Simulation summary

| formula | space group | method | remark | result |
|---|---|---|---|---|
| BaRhS2 | Cmcm | r2SCAN+rVV10 | - | site moments (Rh) 0.19 μB; site moments (S) 0.04 μB |
| K2AgPu3O12 | C2/m | r2SCAN shifted to the HSE06 gap | - | refractive index at long wavelengths 2.29; electronic permittivity 5.25; refractive index at 589 nm 2.61; birefringence at long wavelengths 0.141; birefringence at 589 nm 0.420; onset of direct absorption at 1 per μm 2.12 eV |
| In4RhMg3 | No. 139 | DFT (r2SCAN) | - | field gradient Vzz (In) -6.29 ×10²¹ V/m²; field gradient's asymmetry (In) 0.35; quadrupole coupling size (In) 117 MHz; highest NQR line (In) 19.4 MHz |
| TbB4 | No. 127 | DFT (r2SCAN) | - | absorption of a small sphere in water (400 to 700 nm) 20 μm²/μm³; absorption of a small sphere in water (700 to 1350 nm) 8.5 μm²/μm³ |
| Li2RhCl6 | P21/c | DFT (r2SCAN) | - | mean electron mass 21.00 m_e |
| Y6GeSi2Se3 | No. 12 | DFT (r2SCAN) | - | mean Bader basin volume (Y) 16.1 Å³; mean Bader basin volume (Ge) 34.4 Å³; mean Bader basin volume (Si) 34.3 Å³; mean Bader basin volume (Se) 33.3 Å³ |
| LaKFr2I6 | No. 225 | r2SCAN with spin–orbit coupling | - | valence spin splitting 0.00 meV; valence spin splitting coefficient α 0.00 eV Å; conduction spin splitting 0.00 meV; conduction spin splitting coefficient α 0.00 eV Å |
| InCu2S3 | No. 9 | hybrid DFT (HSE06) | - | computed band gap 0.00 eV |
| YCuSb2 | P4/nmm | DFT (r2SCAN) | - | wavelength (dip in reflectance) 500 nm; reflectance (dip in reflectance) 47 % |
| ordered LaIn0.75Ga0.25 | No. 25 | DFT (r2SCAN) | - | states at the Fermi level per eV per atom of its element (La 5d) 0.70; states at the Fermi level per eV per atom of its element (La 4f) 0.054; states at the Fermi level per eV per atom of its element (In 5s) 0.010; states at the Fermi level per eV per atom of its element (In 5p) 0.33; states at the Fermi level per eV per atom of its element (Ga 4s) 0.009; states at the Fermi level per eV per atom of its element (Ga 4p) 0.31 |
| Sc11Pd4In9 | Cmmm | DFT (r2SCAN) | - | field gradient Vzz (Pd) 9.00 ×10²¹ V/m²; field gradient's asymmetry (Pd) 0.63; quadrupole coupling size (Pd) 144 MHz; highest NQR line (Pd) 40.4 MHz |
| Sc2AsSe | P4/mmm | DFT (r2SCAN) | - | states at the Fermi level 0.38 per eV per atom |
| UCu2Cs2S4 | No. 12 | r2SCAN+rVV10 | - | energy above hull 0.0 meV/atom; cohesive energy 4.44 eV/atom; density 5.69 g/cm³; formation energy with spin-orbit coupling -1.313 eV/atom |
| Co2Ni7 | P-31m | DFT (r2SCAN) | - | interband ε2 (3 eV) 12; interband ε2 (5 eV) 3.8 |
| CuBa2TeO6 | No. 139 | hybrid DFT (HSE06) | - | computed least direct gap 3.09 eV; computed band gap with spin-orbit coupling 2.95 eV |
| In2AuPdSr | No. 129 | DFT (r2SCAN) | - | states at Fermi level with spin-orbit coupling 0.43 per eV per atom |
| IrInMg2O6 | No. 146 | DFT (r2SCAN) | - | sizes of spin moments (with spin-orbit coupling, Ir) 0.72 μB |
| Ru8ScY3 | No. 160 | DFT (r2SCAN) | - | mean Bader basin volume (Y) 14.2 Å³; mean Bader basin volume (Sc) 11.1 Å³; mean Bader basin volume (Ru) 19.2 Å³ |
| Cr2GdK2RbO8 | No. 5 | hybrid DFT (HSE06) | - | computed least direct gap 2.34 eV |
| ordered W0.75Mo0.25 | No. 71 | DFT (r2SCAN) | - | elastic constant (C11) 540 GPa; elastic constant (C12) 195 GPa; elastic constant (C13) 195 GPa; elastic constant (C22) 505 GPa; elastic constant (C23) 225 GPa; elastic constant (C33) 505 GPa |
| Sc5Ge3 | No. 140 | DFT (r2SCAN) | - | magnetisation 0.074 T; spin polarisation at Fermi level 63 % |
| CuAsO4 | No. 109 | DFT (r2SCAN) | - | nearest neighbours (As–O) 1.79 Å; nearest neighbours (Cu–O) 1.90 Å |
| Cr3NdCs3O12 | No. 15 | DFT (r2SCAN) | 4f levels left out | energy above hull 0.0 meV/atom; density 4.07 g/cm³ |
| LaCdAsO | P4/nmm | r2SCAN shifted to the HSE06 gap | - | refractive index at 589 nm (across c) 3.68; refractive index at 589 nm (along c) 3.43 |
| RhLaNaH5 | No. 129 | DFT (r2SCAN) | - | electron mass (in the ab plane) 0.92 m_e; electron mass (along c) 34 m_e |
| Co5Hf | No. 65 | DFT (r2SCAN) | - | energy of formation -0.05 eV/atom |
| KHg(CN)2Cl·H2O | Pnma | r2SCAN+rVV10 | - | nearest neighbours (O–H) 0.96 Å; nearest neighbours (C–N) 1.16 Å; nearest neighbours (Hg–C) 2.04 Å; nearest neighbours (H–Cl) 2.19 Å; nearest neighbours (K–O) 2.72 Å |
| Co3BaO6 | No. 12 | r2SCAN+U | - | bulk modulus 119 GPa |
| Sc2MgPd4Ga | P4/mmm | DFT (r2SCAN) | - | interband ε2 (3 eV) 8.6; interband ε2 (5 eV) 9.2 |
| Cs3US4 | P2/c | r2SCAN+rVV10 | - | nearest neighbours (U–S) 2.56 Å; nearest neighbours (Cs–S) 3.29 Å |
| SnAu3Sr2Ge4 | No. 115 | DFT (r2SCAN) | - | field gradient Vzz (Sr) 2.39 ×10²¹ V/m²; field gradient's asymmetry (Sr) 0.48; quadrupole coupling size (Sr) 17.6 MHz; highest NQR line (Sr) 2.88 MHz; field gradient Vzz (Sn) -18.4 ×10²¹ V/m²; field gradient's asymmetry (Sn) 0.00 |
| Cu2SrCs2H6 | No. 166 | r2SCAN with spin–orbit coupling | - | valence spin splitting 0.00 meV; valence spin splitting coefficient α 0.00 eV Å; conduction spin splitting 0.00 meV; conduction spin splitting coefficient α 0.00 eV Å |